According to optB88-vdW//rev-vdW-DF2, the dissociation of adsorbed CH3OH to adsorbed CH3 and OH on the Mo(110) surface with (CH3)3CN preadsorbed at a coverage of 2.9 nm⁻² (1.75 nm² cell) (remark: the same calculation in rev-vdW-DF2 missed its lab check on clean surfaces' barriers; a structure isn't fully relaxed; a lower path, on which other bonds change too, may exist; the clean surface's cell may differ in width) has an ETS(covered) − ETS(clean), both relative to the gas phase of 0.43 eV.
At the r²SCAN+rVV10//rev-vdW-DF2 level, the reaction Ni(CH2CHCH2)(Cp)* → Ni(Cp)* + CH2CHCH2* on Ni-terminated δ-Ni2Si(100) (axes b < a < c) precovered with 5.7 CH3 per nm² (1.05 nm² cell) (remark: the same calculation in rev-vdW-DF2 missed its lab check on clean surfaces' barriers; the layer rearranges into a higher form than its reference, and a lower one may exist; it binds differently on the clean surface; the clean surface's value is doubtful) shows an ETS(covered) − ETS(clean), both relative to the gas phase of 4.04 eV.
According to r²SCAN+rVV10//rev-vdW-DF2, TaBr5(ads) → TaBr4(ads) + Br(ads) on TaSi2(10-12) (Si termination, H precoverage 13.8 nm⁻²) (1.53 nm² cell) (remark: the same calculation in rev-vdW-DF2 missed its lab check on clean surfaces' barriers; it binds differently on the clean surface) has an ETS(covered) − ETS(clean), both relative to the gas phase of 1.55 eV.
At the RPBE//rev-vdW-DF2 level, the reaction Al(CH3)3* → Al(CH3)2* + CH3* on Al-terminated Al3Ta(110) precovered with 8.6 Cl per nm² (1.4 nm² cell) (remark: the layer has a lower arrangement that the search missed; the surface itself rearranges; counts from the reactant's rearranged layer; the top may be too high, as its layer is in a higher form than the reactant's; may include a further rebuilding of the surface; the clean surface was searched harder than the layer; only an estimate, as no saddle converged; it binds differently on the clean surface; the clean surface's value is doubtful) shows an ETS(covered) − ETS(clean), both relative to the gas phase of 1.26 eV.
At the r²SCAN+rVV10//rev-vdW-DF2 level, SiCl4* dissociating to SiCl3* + Cl* on Ni/Si-terminated NiSi(111) at 1.3 iPr-amd/nm² (1.54 nm² cell, iPr-amd: N,N'-diisopropylacetamidinate) (remark: the same calculation in rev-vdW-DF2 missed its lab check on clean surfaces' barriers; DFT didn't follow the whole path; the clean surface's cell may differ in width) shows an ETS(covered) − ETS(clean), both relative to the gas phase of -0.14 eV.
According to optB88-vdW//rev-vdW-DF2, the surface reaction SiH4(a) → SiH3(a) + H(a) on the Si termination of NbSi2(10-12) in the presence of 13.7 preadsorbed Si atoms per nm² (1.53 nm² cell) (remark: the same calculation in rev-vdW-DF2 missed its lab check on clean surfaces' barriers; the layer has a lower arrangement that the search missed; it binds differently on the clean surface) has an ETS(covered) − ETS(clean), both relative to the gas phase of 1.05 eV.
At the r²SCAN+rVV10//rev-vdW-DF2 level, the reaction Rh(acac)(CO)2* → Rh(CO)2* + acac* on Rh(211) precovered with 1.7 acac per nm² (1.78 nm² cell, acac: acetylacetonate) (remark: the same calculation in rev-vdW-DF2 missed its lab check on clean surfaces' barriers; the slab's lower magnetic state isn't used; it binds differently on the clean surface) shows an ETS(covered) − ETS(clean), both relative to the gas phase of 1.20 eV.
At the RPBE//rev-vdW-DF2 level, Cu(dmap)2* → Cu(CH3N(CH3)CH2C(CH3)O)(dmap)* + H* on the Al-terminated θ-CuAl2(001) slab precovered with 5.5 adsorbed C2H5 per nm² (1.83 nm² cell, dmap: 1-dimethylamino-2-propoxide) (remark: the surface itself rearranges; the layer rearranges into a higher form than its reference, and a lower one may exist; the clean surface was searched harder than the layer) shows an ETS(covered) − ETS(clean), both relative to the gas phase of 6.54 eV.
According to RPBE//rev-vdW-DF2, SiH3CH3* → SiH2CH3* + H* on Cl-precovered Co/Si-terminated CoSi(100) (8.5 Cl/nm²) (1.17 nm² cell) (remark: the surface itself rearranges; it binds differently on the clean surface) has an ETS(covered) − ETS(clean), both relative to the gas phase of 2.32 eV.
According to RPBE//rev-vdW-DF2, the reaction W(CH3)6* → W(CH3)5* + CH3* on Si-terminated tetragonal WSi2(112) precovered with 14.5 Si per nm² (1.24 nm² cell) (remark: the search may have missed a lower arrangement of the layer; it binds differently on the clean surface) has an ETS(covered) − ETS(clean), both relative to the gas phase of 0.52 eV.
At the RPBE//rev-vdW-DF2 level, the reaction RuCp2* → Ru(cyclo[CCHCHCHCH])(Cp)* + H* on Ru(0001) precovered with 3.8 CO per nm² (1.59 nm² cell) shows an ETS(covered) − ETS(clean), both relative to the gas phase of -0.03 eV.
According to optB88-vdW//rev-vdW-DF2, the reaction H2* → 2 H* on Si-terminated PtSi(011) (axes b < a < c) precovered with 15.8 Si per nm² (1.58 nm² cell) (remark: the same calculation in rev-vdW-DF2 missed its lab check on clean surfaces' barriers; the search may have missed a lower arrangement of the layer; the clean surface was searched harder than the layer) has an ETS(covered) − ETS(clean), both relative to the gas phase of 0.17 eV.
According to RPBE//rev-vdW-DF2, the decomposition of surface-bound Si3H8 to surface-bound SiH3SiH2SiH2 and H on Si-terminated MnP-type RhSi(011) (b < a < c) bearing a Cl precoverage of 8.8 per nm² (1.58 nm² cell) (remark: the barrier may be too low, as DFT didn't follow the whole path; the clean surface was searched harder than the layer) has an ETS(covered) − ETS(clean), both relative to the gas phase of 0.82 eV.
At the r²SCAN+rVV10//rev-vdW-DF2 level, the reaction Ru(dmbd)(CO)3* → Ru(CO)3* + dmbd* on Al-terminated RuAl(100) precovered with 14.9 Al per nm² (1.61 nm² cell, dmbd: 2,3-dimethylbutadiene) (remark: the same calculation in rev-vdW-DF2 missed its lab check on clean surfaces' barriers; the barrier may be far too high, as the path may not begin at the reactant's lowest pose; the layer is metastable; only an estimate, as no saddle converged; the clean surface's value is doubtful; further bonds break past the saddle; it binds differently on the clean surface) shows an ETS(covered) − ETS(clean), both relative to the gas phase of -0.06 eV.
At the r²SCAN+rVV10//rev-vdW-DF2 level, the dissociation of adsorbed H2 into 2 adsorbed H on Al/Rh-terminated RhAl(110) precovered with CH3 at 8.9 per nm² (1.01 nm² cell) (remark: the same calculation in rev-vdW-DF2 missed its lab check on clean surfaces' barriers; getting through the layer probably has a higher barrier; it binds differently on the clean surface) shows an ETS(covered) − ETS(clean), both relative to the gas phase of 0.87 eV.
According to optB88-vdW//rev-vdW-DF2, the reaction Ti(CH3)Cl3* → Ti(CH2)Cl3* + H* on Si-terminated C54-TiSi2(111) precovered with 8.8 Si per nm² (1.36 nm² cell) (remark: the same calculation in rev-vdW-DF2 missed its lab check on clean surfaces' barriers; the clean surface was searched harder than the layer; only an estimate, as no saddle converged) has an ETS(covered) − ETS(clean), both relative to the gas phase of 0.39 eV.
At the r²SCAN+rVV10//rev-vdW-DF2 level, oxygen-assisted abstraction Ir(CH2CHCH2)3* + O* → Ir(CH2CHCH2)2(CH2CCH2)* + OH* on Ir(211) precovered with 7.7 O per nm² (1.82 nm² cell) (remark: the same calculation in rev-vdW-DF2 missed its lab check on clean surfaces' barriers; the surface itself rearranges; the layer rearranges into a higher form than its reference, and a lower one may exist; it binds differently on the clean surface; the clean surface's cell may differ in width) shows an ETS(covered) − ETS(clean), both relative to the gas phase of 2.59 eV.
According to r²SCAN+rVV10//rev-vdW-DF2, the reaction Co(iPr-amd)2* → Co(CH3CH(CH3)NC(CH2)NCH(CH3)CH3)(iPr-amd)* + H* on Si-terminated CoSi2(111) precovered with 0.7 iPr-amd per nm² (1.49 nm² cell, iPr-amd: N,N'-diisopropylacetamidinate) (remark: the same calculation in rev-vdW-DF2 missed its lab check on clean surfaces' barriers; the barrier may be far too high, as the path may not begin at the reactant's lowest pose; the clean surface was searched harder than the layer; may be bound too weakly, as this method favours another spin; it binds differently on the clean surface) has an ETS(covered) − ETS(clean), both relative to the gas phase of 2.12 eV.
At the RPBE//rev-vdW-DF2 level, the reaction SiH2Cl2* → SiH2Cl* + Cl* on Si-terminated Mo3Si(110) precovered with 17.7 Mo per nm² (1.35 nm² cell) (remark: a reactant or product has no intact minimum; it binds differently on the clean surface; further bonds break past the saddle) shows an ETS(covered) − ETS(clean), both relative to the gas phase of 0.23 eV.
According to rev-vdW-DF2, the reaction Si3H8* → SiH3SiH2* + SiH3* on Ru/Si-terminated CsCl-type RuSi(110) precovered with 6.2 CO per nm² (0.97 nm² cell) (remark: this method missed its lab check on clean surfaces' barriers; the barrier may be too high, as the path starts above the reactants' lowest state; the saddle has no imaginary mode on a rigid slab; the surface itself rearranges; the clean surface was searched harder than the layer) has an ETS(covered) − ETS(clean), both relative to the gas phase of 2.52 eV.
At the RPBE//rev-vdW-DF2 level, the surface reaction AlCl3(ads) → AlCl2(ads) + Cl(ads) on Al/Co-terminated CoAl(110) initially covered with CH2CHCH2 at 3.3 per nm² (0.91 nm² cell) (remark: the barrier may be too high, as the path starts above the reactants' lowest state; the saddle has no imaginary mode on a rigid slab; the layer rearranges into a higher form than its reference, and a lower one may exist; the clean surface's value is doubtful) shows an ETS(covered) − ETS(clean), both relative to the gas phase of 0.53 eV.
According to r²SCAN+rVV10//rev-vdW-DF2, the reaction Mo((CH3)3CN)2(N(CH3)2)2* → Mo(CH3C(CH2)(CH3)N)((CH3)3CN)(N(CH3)2)2* + H* on Si-terminated tetragonal MoSi2(112) precovered with 1.8 (CH3)3CN per nm² (1.65 nm² cell) (remark: the same calculation in rev-vdW-DF2 missed its lab check on clean surfaces' barriers; the surface itself rearranges; it binds differently on the clean surface) has an ETS(covered) − ETS(clean), both relative to the gas phase of 1.55 eV.
According to optB88-vdW//rev-vdW-DF2, the reaction Al(CH3)3* → Al(CH3)2* + CH3* on Al/Ni-terminated NiAl(110) precovered with 1.2 dmap per nm² (1.64 nm² cell, dmap: 1-dimethylamino-2-propoxide) (remark: the same calculation in rev-vdW-DF2 missed its lab check on clean surfaces' barriers; counts from the reactant's rearranged layer; the top may be too high, as its layer is in a higher form than the reactant's; the search may have missed a lower arrangement of the layer; it binds differently on the clean surface; the clean surface's cell may differ in width) has an ETS(covered) − ETS(clean), both relative to the gas phase of 0.16 eV.